MgO (Fm-3m), recoiling Mg atom, bonded to 6 O, 184-atom cell at 0 K, kicked about 3° off [211], 37° from pointing at a bonded neighbour, on a line that passes 1.1 Å from the O atom 3.5 Å ahead, one trajectory after a recoil of 56.3 eV by HSE06 on r2SCAN geometries (remark: not checked against measurements) → stored energy E<sub>stored</sub> of the displacement damage after structural relaxation 9.67 eV
HfO2, recoiling O atom, monoclinic baddeleyite structure, axes a < b < c, β = 99°, bonded to 3 Hf, 192-atom cell at 0 K, kicked about 3° off the line of one of its bonds, away from that neighbour, 33° from pointing at a bonded neighbour, 112° from the c axis, on a line that passes 1.0 Å from the O atom 2.3 Å ahead, one trajectory after a recoil of 29.7 eV by PBEsol on r2SCAN geometries (remark: not checked against measurements) → stored energy E<sub>stored</sub> of the displacement damage after structural relaxation 4.64 eV
aluminum nitride (AlN) (#186), primary Al recoil, wurtzite-type, 192-atom supercell at 0 K, recoil atom 4-fold coordinated by N, moving toward one bonding partner ~3° off their bond axis, 3° from head-on with a bonding partner, polar angle 108° from c, N atom 1.9 Å along the launch line and 0.1 Å off it by r2SCAN molecular dynamics (remark: not checked against measurements) → stored energy E<sub>stored</sub> of the relaxed displacement damage from a primary knock-on atom of 20.6 eV 8.74 eV
silicon nitride (Si<sub>3</sub>N<sub>4</sub>), primary N recoil, β-Si<sub>3</sub>N<sub>4</sub>, 182-atom supercell, T = 0 K, single 46.9 eV recoil event, site not on a 3-fold axis, coordinated by 3 Si, initial velocity ≈3° from directly toward one bonded atom, 3° from the vector to a bonded atom and 90° from [0001], Si lying 1.7 Å along and 0.1 Å off the recoil line by HSE06 on r2SCAN geometries (remark: not checked against measurements) → stored energy E<sub>stored</sub> of the displacement damage after structural relaxation 10.11 eV
gallium arsenide (GaAs) (#216), primary As recoil, PKA bonded to 4 Ga, 144-atom supercell, T = 0 K, recoil about 3° off [100] and 52° from the direction to a bonded neighbor, impact parameter 1.9 Å with the Ga atom 4.3 Å ahead by r2SCAN molecular dynamics (remark: not checked against measurements) → stored energy E<sub>stored</sub> of the relaxed displacement damage from a primary knock-on atom of 13.1 eV 7.61 eV, stored energy E<sub>stored</sub> of the relaxed displacement damage from a primary knock-on atom of 14.3 eV 7.37 eV
C (Fd-3m), recoiling C atom, bonded to 4 C, 184-atom cell at 0 K, kicked about 3° off [110], 37° from pointing at a bonded neighbour, on a line that passes 0.1 Å from the C atom 2.5 Å ahead, one trajectory after a recoil of 61.6 eV by DFT (r2SCAN) (remark: not checked against measurements; run without spin, though a magnetic state lies lower) → stored energy E<sub>stored</sub> of the displacement damage after structural relaxation 25.61 eV
silicon carbide (SiC) (#186), primary Si recoil, 4H stacking, struck atom on one of the non-equivalent sites with 4 C first neighbours, 0 K cell of 192 atoms, knock-on direction [0.71 0.07 -0.78 1], tilted 22° from the vector to a bonded neighbour, C atom 1.8 Å ahead along the recoil line and 0.7 Å off it, individual trajectory with 67.5 eV initial kinetic energy by HSE06 on r2SCAN geometries (remark: not checked against measurements; run without spin, though a magnetic state lies lower) → stored energy E<sub>stored</sub> of the displacement damage after structural relaxation 24.98 eV
germanium (Ge) (#227), primary Ge recoil, single 13.1 eV recoil along [-1 -0.48 0.9] in a 144-atom cell at 0 K, 4-fold Ge coordination, launched 16° from the vector to a bonded neighbour, initial line of flight passing 0.7 Å from the Ge atom 2.4 Å ahead by RPBE on r2SCAN geometries (remark: not checked against measurements) → stored energy E<sub>stored</sub> of the displacement damage after structural relaxation 4.64 eV
aluminum oxide (Al<sub>2</sub>O<sub>3</sub>), primary Al recoil, α-Al2O3 structure type, 6 coordinating O atoms, supercell of 190 atoms at 0 K, launched along [1 -0.81 -0.19 -0.49] with 56.3 eV of kinetic energy, 39° from the vector to a coordinating atom, Al atom 3.1 Å ahead lying 0.7 Å off the recoil line, individual trajectory by PBEsol on r2SCAN geometries (remark: not checked against measurements) → stored energy E<sub>stored</sub> of the displacement damage after structural relaxation 7.32 eV
tungsten disulfide (WS<sub>2</sub>), primary S recoil, 2H polytype, bonded to 3 W, 150-atom cell at 0 K, at r2SCAN+rVV10's lattice, kicked about 3° off the line of one of its bonds, towards that neighbour, 3° from pointing at a bonded neighbour, 47° from the c axis, on a line that passes 0.1 Å from the W atom 2.4 Å ahead by r2SCAN molecular dynamics (remark: not checked against measurements) → stored energy E<sub>stored</sub> of the relaxed displacement damage from a primary knock-on atom of 17.2 eV 6.59 eV